DFT results

Within PET-OMat-S (machine-learned potential), Pt4Ti2HfSb4 in Ama2 is found to have a volume per atom of 22.3 A^3/atom.